Simulation summary

With PET-MAD-S 1.6 (machine-learned potential), we obtain for CaPbF6 (calcium hexafluoroplumbate(IV)) (No. 148) a heat of formation of -2.93 eV per atom. Calculations on GaCu2Ba (No. 166) with PBEsol yield a heat of formation of -0.22 eV per atom. Calculations on Mg2NaRbP2 (No. 99) with PBEsol yield a heat of formation of -0.60 eV per atom. With LDA, we obtain for Ga2Rh3Nb (No. 123) (remark: doubtful: it includes the strain energy of another functional's geometry) a heat of formation of -0.66 eV per atom. With r²SCAN, we obtain for ZrTi3Ge2 (I4mm) a heat of formation of -0.70 eV per atom. With r²SCAN, we obtain for HfFe4Si3 (No. 123) a heat of formation of -0.28 eV per atom. Calculations on Pd2B (No. 194) with PBEsol yield a heat of formation of -0.17 eV per atom. Calculations on Ga2InP2As (No. 119) with vdW-DF3-opt2 (remark: doubtful: it includes the strain energy of another functional's geometry) yield a heat of formation of -0.29 eV per atom. Calculations on Bi3O4I (No. 123) with HSE06 (remark: doubtful: it includes the strain energy of another functional's geometry) yield a heat of formation of -1.07 eV per atom. Calculations on InGaS2 (No. 160) with PBEsol (remark: doubtful: it relaxed to a cell whose proportions differ from the given one's by over 8%) yield a heat of formation of -0.48 eV per atom. With OFR2, we obtain for PbAuNaSe2 (No. 13) a heat of formation of -0.61 eV per atom. Calculations on InB3P2Sb2 (P-4m2) with mBEEF yield a heat of formation of 0.19 eV per atom. Calculations on RuAuF6 (R-3) with r²SCAN (remark: not the ground state) yield a heat of formation of -1.60 eV per atom. Calculations on AlZn2Ag4 (No. 139) with mBEEF (remark: doubtful: it includes the strain energy of another functional's geometry) yield a heat of formation of -0.05 eV per atom. Calculations on Mg3S2Se (No. 160) with SevenNet-0 (machine-learned potential) yield a heat of formation of -1.35 eV per atom. With r2SCAN+D3(BJ), we obtain for Ga4Te3Se (No. 156) a heat of formation of -0.46 eV per atom.